Calculated properties

DFT-PBE predicts that Zr-site Hf in hexagonal Zr$_3$Ti$_2$Si$_3$ [P6$_3$/mcm, hexagonal] (site fraction 1/12) has a lattice constant a of 7.801 Å, a lattice constant c of 5.329 Å, a mean distance from the doped site to its 15 nearest neighbours of 3.130 Å and a change in volume per atom of -0.227 %.
DFT-PBE predicts that Ni-site Fe in orthorhombic NiCuZn$_2$ [Pmmm, orthorhombic] (-2.4% biaxial strain in the (010) plane ({001} in the parent tetragonal cell), 1/8 doping) has a lattice constant a of 2.633 Å, a lattice constant b of 3.578 Å, a lattice constant c of 5.303 Å, a mean distance from the doped site to its 12 nearest neighbours of 2.600 Å and a change in volume per atom of 0.548 %.
DFT-PBE gives Zr$_2$AlN MAX phase a lattice constant a of 3.253 Å and a lattice constant c of 14.41 Å.
DFT-r2SCAN predicts that orthorhombic ordered Si$_{0.5}$Sn$_{0.5}$ [Ama2, orthorhombic] has a lattice constant a of 5.277 Å, a lattice constant b of 6.451 Å and a lattice constant c of 10.31 Å.
DFT-PBE predicts that zincblende tin monocarbide has a lattice constant a of 5.087 Å, a density of 6.594 g/cm³, a mean distance to the nearest neighbour of 2.203 Å and a mean distance from Sn to its 4 nearest neighbours of 2.203 Å.
DFT-PBE gives Mg substituting for Cu in AgCuS [Pnma] (1 in 8) a lattice constant a of 8.734 Å, a lattice constant b of 3.989 Å, a lattice constant c of 6.677 Å, a mean distance from the doped site to its 3 nearest neighbours of 2.436 Å and a change in volume per atom of 4.419 %.
PBE+D3(BJ) gives Te-site As (site 4 of 6) in monoclinic BiSb$_3$Te$_6$ [Cm, monoclinic] (site fraction 1/18) a lattice constant a of 7.394 Å, a lattice constant b of 4.271 Å, a mean distance from the doped site to its 3 nearest neighbours of 2.775 Å and a change in volume per atom of -1.966 %.
DFT-r2SCAN gives GaB2As3 [P3m1] a lattice constant a of 3.587 Å and a lattice constant c of 8.920 Å.
DFT-PBE gives fluorite-type cobalt disilicide a lattice constant a of 5.372 Å, a density of 4.932 g/cm³, a mean distance to the nearest neighbour of 2.326 Å and a shortest distance between two atoms of 2.326 Å. Experiment gives it a = 5.36 Å (fluorite, 298 K) and a density of 4.94 g/cm³ (fluorite, pycnometry).
DFT-PBEsol predicts that Cu-site Zn in rhombohedral copper aluminium ditelluride [R$\bar{3}$m, rhombohedral] (site fraction 1/7) has a lattice constant a of 3.966 Å, a lattice constant c of 19.30 Å, a mean distance from the doped site to its 6 nearest neighbours of 2.819 Å and a change in volume per atom of 1.037 %.
DFT-PBEsol predicts that Sc-site Hf in cubic Laves phase ScNi$_2$ (site fraction 1/8) has a lattice constant a of 6.812 Å, a mean distance from the doped site to its 16 nearest neighbours of 2.850 Å and a change in volume per atom of 0.053 %.
rev-vdW-DF2 predicts that Mo-site Bi in trigonal ordered W$_{0.5}$Mo$_{0.5}$S$_{0.5}$Te$_{1.5}$ [P3m1, trigonal] (site fraction 1/4) has a lattice constant a of 3.463 Å, a lattice constant c of 14.19 Å, a mean distance from the doped site to its 6 nearest neighbours of 3.029 Å and a change in volume per atom of 5.499 %.
DFT-PBE predicts that Co-site Ru (next to 6 Si and 2 Zr) in orthorhombic Zr$_3$Co$_2$Ni$_2$Si$_5$ [Pmm2, orthorhombic] (site fraction 1/4) has a lattice constant a of 4.058 Å, a lattice constant b of 4.074 Å, a lattice constant c of 11.60 Å, a mean distance from the doped site to its 8 nearest neighbours of 2.591 Å and a change in volume per atom of 1.510 %.
DFT-PBE predicts that P-site Ge in monoclinic TlInP$_2$S$_7$ [C2, monoclinic] (dopant: Ge, 25%) has a lattice constant a of 9.157 Å, a lattice constant b of 10.14 Å, a lattice constant c of 6.984 Å, a mean distance from the doped site to its 4 nearest neighbours of 2.249 Å and a change in volume per atom of 3.821 %.
DFT-r2SCAN predicts that Nb substituting for Ta in TiTaSi2 [P-6m2] (1 in 9) (remark: doubtful: the cells may differ in a second way, such as a distortion that only some of them made, so their differences needn't come from the stated change) has a lattice constant a of 2.947 Å.
DFT-r2SCAN predicts that rhombohedral CaGa$_2$Sb$_2$ [R$\bar{3}$m, rhombohedral] has a lattice constant a of 4.305 Å and a lattice constant c of 26.15 Å.